Simulation summary

Crystal  Space group  Case  Functional  Remark  Result
cubic Sc₂O₃  -  C_O defect  r²SCAN  this charge state isn't settled  Bader charge on C for defect charge state q = +6 2.07 e
ceria (CeO₂)  Fm3̄m  C_O defect  r²SCAN  this charge state isn't settled  Bader charge on C for defect charge state q = +6 2.30 e; Bader charge on C for defect charge state q = +4 1.18 e; Bader charge on C for defect charge state q = +1 0.11 e; Bader charge on C for defect charge state q = -2 -1.31 e
MgZnO2  Pmc21  C on Zn's site, an ordered alloy  r²SCAN  -  Bader charge on C for defect charge state q = +2 1.91 e; Bader charge on C for defect charge state q = 0 1.20 e